DFT results

crystal & space group & system & method & work function φ [eV] \\
\hline
TiSi & - & (100)-oriented slab, thickness ≈ 10 Å, Cu substituted for the outermost Si & WC & 2.50 \\
monoclinic RhCoPt$_{2}$(010) slab & C2/m & t$_{film}$ = 6.7 Å & PBEsol & 4.92 \\